gas-phase reaction CH2Cl2 → CH2Cl + Cl
functional: a collision-limit estimate on ωB97M-V//PBE0-D3(BJ)
remark: not checked against measurements
log10 of the upper limit to the high-pressure-limit rate constant (s⁻¹) at 200 °C: -19.3
log10 of the upper limit to the high-pressure-limit rate constant (s⁻¹) at 300 °C: -12.9
log10 of the upper limit to the high-pressure-limit rate constant (s⁻¹) at 400 °C: -8.3

gas-phase reaction InF3(OMe2) → InF3 + Me2O
functional: a collision-limit estimate on ωB97M-V//PBE0-D3(BJ)
remark: not checked against measurements
log10 of the upper limit to the high-pressure-limit rate constant (s⁻¹) at 200 °C: 4.6
log10 of the upper limit to the high-pressure-limit rate constant (s⁻¹) at 300 °C: 6.8
log10 of the upper limit to the high-pressure-limit rate constant (s⁻¹) at 400 °C: 8.3

gas-phase reaction Si(NEt2)4 → Si(NEt2)3 + NEt2
functional: a collision-limit estimate on r2SCAN-D4//PBE0-D3(BJ)
remark: not checked against measurements
log10 of the upper limit to the high-pressure-limit rate constant (s⁻¹) at 200 °C: -17.9
log10 of the upper limit to the high-pressure-limit rate constant (s⁻¹) at 300 °C: -11.0
log10 of the upper limit to the high-pressure-limit rate constant (s⁻¹) at 400 °C: -6.1

gas-phase reaction HfF(NMe2)3 → HfF(NMe2)2 + NMe2
functional: a collision-limit estimate on r2SCAN-D4//PBE0-D3(BJ)
remark: not checked against measurements
log10 of the upper limit to the high-pressure-limit rate constant (s⁻¹) at 200 °C: -20.2
log10 of the upper limit to the high-pressure-limit rate constant (s⁻¹) at 300 °C: -13.2
log10 of the upper limit to the high-pressure-limit rate constant (s⁻¹) at 400 °C: -8.3

gas-phase reaction [GaMe2Br]2 → 2 GaMe2Br
functional: a collision-limit estimate on r2SCAN-D4//PBE0-D3(BJ)
remark: not checked against measurements
log10 of the upper limit to the high-pressure-limit rate constant (s⁻¹) at 200 °C: 7.8
log10 of the upper limit to the high-pressure-limit rate constant (s⁻¹) at 300 °C: 9.7
log10 of the upper limit to the high-pressure-limit rate constant (s⁻¹) at 400 °C: 11.0

gas-phase reaction Ti(vinyl)(NMe2)3 → Ti(NMe2)3 + vinyl
functional: a collision-limit estimate on PBE0-D3(BJ)
remark: not checked against measurements
log10 of the upper limit to the high-pressure-limit rate constant (s⁻¹) at 200 °C: -14.1
log10 of the upper limit to the high-pressure-limit rate constant (s⁻¹) at 300 °C: -8.4
log10 of the upper limit to the high-pressure-limit rate constant (s⁻¹) at 400 °C: -4.3

gas-phase reaction [Sc(SiMe3)3]2 → 2 Sc(SiMe3)3
functional: a collision-limit estimate on PBE0-D3(BJ)
remark: not checked against measurements
log10 of the upper limit to the high-pressure-limit rate constant (s⁻¹) at 200 °C: -17.7
log10 of the upper limit to the high-pressure-limit rate constant (s⁻¹) at 300 °C: -10.7
log10 of the upper limit to the high-pressure-limit rate constant (s⁻¹) at 400 °C: -5.9

gas-phase reaction AlEt2 → AlEt + Et
functional: a collision-limit estimate on PBE0-D3(BJ)
remark: not checked against measurements
log10 of the upper limit to the high-pressure-limit rate constant (s⁻¹) at 200 °C: 0.1
log10 of the upper limit to the high-pressure-limit rate constant (s⁻¹) at 300 °C: 3.5
log10 of the upper limit to the high-pressure-limit rate constant (s⁻¹) at 400 °C: 5.8

gas-phase reaction Ti(NHtBu)(NMe2)3 → Ti(NMe2)3 + NHtBu
functional: a collision-limit estimate on CCSD(T)//PBE0-D3(BJ)
remark: not checked against measurements
log10 of the upper limit to the high-pressure-limit rate constant (s⁻¹) at 200 °C: -21.4
log10 of the upper limit to the high-pressure-limit rate constant (s⁻¹) at 300 °C: -14.2
log10 of the upper limit to the high-pressure-limit rate constant (s⁻¹) at 400 °C: -9.1

gas-phase reaction [GaCl2(OMe)]2 → 2 GaCl2(OMe)
functional: a collision-limit estimate on ωB97M(2)//PBE0-D3(BJ)
remark: not checked against measurements
log10 of the upper limit to the high-pressure-limit rate constant (s⁻¹) at 200 °C: -4.5
log10 of the upper limit to the high-pressure-limit rate constant (s⁻¹) at 300 °C: -0.2
log10 of the upper limit to the high-pressure-limit rate constant (s⁻¹) at 400 °C: 2.9

gas-phase reaction TiF(NMe2)3 → TiF(NMe2)2 + NMe2
functional: a collision-limit estimate on CCSD(T)//PBE0-D3(BJ)
remark: not checked against measurements
log10 of the upper limit to the high-pressure-limit rate constant (s⁻¹) at 200 °C: -17.5
log10 of the upper limit to the high-pressure-limit rate constant (s⁻¹) at 300 °C: -10.9
log10 of the upper limit to the high-pressure-limit rate constant (s⁻¹) at 400 °C: -6.3

the gas-phase reaction Zr(NEt2)4 → Zr(NEt2)3 + NEt2
functional: a collision-limit estimate on r2SCAN-D4//PBE0-D3(BJ)
remark: not checked against measurements
log10 of the upper limit to the high-pressure-limit rate constant (s⁻¹) at 200 °C: -16.5
log10 of the upper limit to the high-pressure-limit rate constant (s⁻¹) at 300 °C: -10.0
log10 of the upper limit to the high-pressure-limit rate constant (s⁻¹) at 400 °C: -5.4

gas-phase reaction GeMe2F2 → GeMe2F + F
functional: a collision-limit estimate on r2SCAN-D4//PBE0-D3(BJ)
remark: not checked against measurements
log10 of the upper limit to the high-pressure-limit rate constant (s⁻¹) at 200 °C: -43.0
log10 of the upper limit to the high-pressure-limit rate constant (s⁻¹) at 300 °C: -32.4
log10 of the upper limit to the high-pressure-limit rate constant (s⁻¹) at 400 °C: -25.0

gas-phase reaction PtCpMe3 → PtMe3 + Cp
functional: a collision-limit estimate on ωB97M-V//PBE0-D3(BJ)
remark: not checked against measurements
log10 of the upper limit to the high-pressure-limit rate constant (s⁻¹) at 200 °C: -13.1
log10 of the upper limit to the high-pressure-limit rate constant (s⁻¹) at 300 °C: -7.2
log10 of the upper limit to the high-pressure-limit rate constant (s⁻¹) at 400 °C: -3.0

gas-phase reaction Si(NMe2)3(NEtMe) → Si(NMe2)2(NEtMe) + NMe2
functional: a collision-limit estimate on ωB97M-V//PBE0-D3(BJ)
remark: not checked against measurements
log10 of the upper limit to the high-pressure-limit rate constant (s⁻¹) at 200 °C: -25.7
log10 of the upper limit to the high-pressure-limit rate constant (s⁻¹) at 300 °C: -17.6
log10 of the upper limit to the high-pressure-limit rate constant (s⁻¹) at 400 °C: -11.9

gas-phase reaction WCl5(NHtBu) → WCl5 + NHtBu
functional: a collision-limit estimate on PBE0-D3(BJ)
remark: not checked against measurements; spin-orbit coupling is treated only roughly
log10 of the upper limit to the high-pressure-limit rate constant (s⁻¹) at 200 °C: -2.7
log10 of the upper limit to the high-pressure-limit rate constant (s⁻¹) at 300 °C: 1.2
log10 of the upper limit to the high-pressure-limit rate constant (s⁻¹) at 400 °C: 3.9

gas-phase reaction CuCl(NH3) → CuCl + NH3
functional: a collision-limit estimate on ωB97M(2)//PBE0-D3(BJ)
remark: not checked against measurements
log10 of the upper limit to the high-pressure-limit rate constant (s⁻¹) at 200 °C: -3.9
log10 of the upper limit to the high-pressure-limit rate constant (s⁻¹) at 300 °C: -0.2
log10 of the upper limit to the high-pressure-limit rate constant (s⁻¹) at 400 °C: 2.3

gas-phase reaction Te(OMe)2 → Te(OMe) + OMe
functional: a collision-limit estimate on PBE0-D3(BJ)
remark: not checked against measurements
log10 of the upper limit to the high-pressure-limit rate constant (s⁻¹) at 200 °C: -5.3
log10 of the upper limit to the high-pressure-limit rate constant (s⁻¹) at 300 °C: -1.1
log10 of the upper limit to the high-pressure-limit rate constant (s⁻¹) at 400 °C: 1.8

gas-phase reaction TiCl3I → TiCl3 + I
functional: a collision-limit estimate on ωB97M-V//PBE0-D3(BJ)
remark: not checked against measurements; unsure, as CCSD(T) disagrees
log10 of the upper limit to the high-pressure-limit rate constant (s⁻¹) at 200 °C: -4.3
log10 of the upper limit to the high-pressure-limit rate constant (s⁻¹) at 300 °C: -0.7
log10 of the upper limit to the high-pressure-limit rate constant (s⁻¹) at 400 °C: 1.9

the gas-phase reaction TiCl3(OSiMe3) → TiCl3 + OSiMe3
functional: a collision-limit estimate on PBE0-D3(BJ)
remark: not checked against measurements
log10 of the upper limit to the high-pressure-limit rate constant (s⁻¹) at 200 °C: -31.4
log10 of the upper limit to the high-pressure-limit rate constant (s⁻¹) at 300 °C: -22.7
log10 of the upper limit to the high-pressure-limit rate constant (s⁻¹) at 400 °C: -16.6

gas-phase reaction NH2F → NHF + H
functional: a collision-limit estimate on ωB97M-V//PBE0-D3(BJ)
remark: not checked against measurements
log10 of the upper limit to the high-pressure-limit rate constant (s⁻¹) at 200 °C: -24.9
log10 of the upper limit to the high-pressure-limit rate constant (s⁻¹) at 300 °C: -17.6
log10 of the upper limit to the high-pressure-limit rate constant (s⁻¹) at 400 °C: -12.5

gas-phase reaction InMe(NH2)2 → InMe(NH2) + NH2
functional: a collision-limit estimate on CCSD(T)//PBE0-D3(BJ)
remark: not checked against measurements
log10 of the upper limit to the high-pressure-limit rate constant (s⁻¹) at 200 °C: -15.5
log10 of the upper limit to the high-pressure-limit rate constant (s⁻¹) at 300 °C: -9.6
log10 of the upper limit to the high-pressure-limit rate constant (s⁻¹) at 400 °C: -5.4

gas-phase reaction Ta(NtBu)(NMe2)3 → Ta(NtBu)(NMe2)2 + NMe2
functional: a collision-limit estimate on r2SCAN-D4//PBE0-D3(BJ)
remark: not checked against measurements
log10 of the upper limit to the high-pressure-limit rate constant (s⁻¹) at 200 °C: -18.4
log10 of the upper limit to the high-pressure-limit rate constant (s⁻¹) at 300 °C: -11.6
log10 of the upper limit to the high-pressure-limit rate constant (s⁻¹) at 400 °C: -6.8

the gas-phase reaction AsH2(SH) → AsH2 + SH
functional: a collision-limit estimate on ωB97M-V//PBE0-D3(BJ)
remark: not checked against measurements
log10 of the upper limit to the high-pressure-limit rate constant (s⁻¹) at 200 °C: -10.6
log10 of the upper limit to the high-pressure-limit rate constant (s⁻¹) at 300 °C: -5.7
log10 of the upper limit to the high-pressure-limit rate constant (s⁻¹) at 400 °C: -2.4